Simulation summary

Formula & Space group & Case & Theory & Remark & Result & measured \\
\hline
Al-In compound Al3In & R-3m & Sn_In defect, 11.1% Sn-doped, under -1.5% (111) epitaxial strain & PBE & - & unit cell dimension a 5.923 Å & - \\
Sn3Se4S2 & P-1 & sheet, 1 monolayer & HSE06@PBE & - & calculated smallest direct gap 2.076 eV & - \\
InGaAlAs3 & - & (10-10) film, about 7 Å thick (on the ordered crystal's own axes) & HSE03 & - & EA 3.74 eV & - \\
barium nitride Ba2N & R-3m & (10-11) facet, 10.1-Å-thick slab & AM05 & - & work function 0.20 eV & - \\
indium aluminum phosphide InAl2P3 & P3m1 & - & PBE & - & volume 22.6 Å³/atom & - \\
cobalt nickel arsenide CoNiAs2 & P-3m1 & (11-20) facet, 3.6-Å-thick slab & r2SCAN & - & density of states within about 0.2 eV of the Fermi energy 0.468 states/eV per atom & - \\
tantalum tungsten silicide TaWSi4 & Cmmm & (100) facet, 6.9-Å-thick slab & PET-OMat-S (machine-learned potential) & - & specific surface energy 1.98 J/m2 & - \\
TiSnS4 & C2/m & sheet, 2 layers & PBE+D3(BJ) & doubtful & work function 6.33 eV & - \\
LiAlO2 & P41212 & (001) surface, 7.8 Å film & RPBE & - & IP 6.19 eV & - \\
copper indium aluminum oxide Cu2InAlO4 & P-3m1 & neutral Va_Cu defect, 32-atom supercell & PBE & - & mean radial shift ⟨Δr⟩ of the defect's first neighbours (negative if inward) 0.072 Å; largest displacement of a host atom 0.092 Å & - \\
strontium titanium niobium oxide Sr2TiNbO6 & I4/m & neutral Va_O defect (6-fold site), 30-atom supercell & PBE & - & mean radial shift ⟨Δr⟩ of the defect's first neighbours (negative if inward) 0.043 Å; largest displacement of a host atom 0.061 Å & - \\
Mo3WS5Se3 & Pm & As_Se defect (next to 3 Mo), on 1 of 6 sublattice sites & PET-OMat-S+D3(BJ) (machine-learned potential) & - & ΔE_sub 1.10 eV & - \\
In2CTe & R3m & As_C defect, on 1 of 7 sublattice sites & WC & doubtful: it includes the strain energy of another functional's geometry & ΔE_sub -2.76 eV & - \\
hafnium oxide HfO2 & P42/nmc & neutral Va_Hf defect, 24-atom supercell at -3% equibiaxial strain parallel to (001), O-rich growth conditions & PBEsol & - & ΔE_f 5.67 eV & - \\
Nb-W-Mo compound NbWMo2 & Cmm2 & (010) facet, 6.8-Å-thick slab & PBE & - & specific surface energy 2.88 J/m2 & - \\
monoclinic TiO (100) surface & - & 7.9-Å-thick slab & WC & doubtful: it includes the strain energy of another functional's geometry & specific surface energy 2.44 J/m2 & - \\
AgP2SbSe6 & C2 & sheet, 1 monolayer & HSE06@PBE & - & calculated smallest direct gap 2.437 eV & - \\
Mg2Pd3O8 & P63mc & - & optB88-vdW & - & calculated largest eigenvalue gap in the neighborhood of the Fermi level 0.856 eV; calculated gap between the highest occupied and lowest unoccupied levels 0.856 eV & - \\
matlockite PbFCl (100) surface & P4/nmm & 10.0-Å-thick slab & PBE & - & IP 6.45 eV & - \\
BiK2SbTe4 & C2/m & - & SevenNet-l3i5 (machine-learned potential) & - & volume 37.4 Å³/atom & - \\
titanium tin oxide TiSnO4 & I-4m2 & (100) facet, 3.8-Å-thick slab & HSE03 & - & EA 4.31 eV & - \\
indium telluride InTe & - & sheet & r2SCAN & - & calculated band-gap energy 1.45 eV & - \\
WS2 & Cm & - & GFN1-xTB (tight binding) & - & calculated band-gap energy 1.83 eV & WS2 (phase not stated): band gap 1.4 eV (n-type, approximate value) \\
Nb2TaCN2 (010) surface & Imm2 & 4.4-Å-thick slab & PBEsol & - & density of states within about 0.2 eV of the Fermi energy 0.356 states/eV per atom & - \\